Compound  System  Method  Remark  Vacuum level difference between the polar faces (positive minus negative) [eV]
unsupported (001) nanosheet comprising 4 cationic layers of orthorhombic Pca21-HfO2  polar along c, added OH⁻/H⁺ ion pairs at 1 per 26 Å² cell, anion on the positive face and cation on the negative  r²SCAN on r²SCAN+rVV10 geometries  not checked against measurements; sensitive to the arrangement of H  -0.03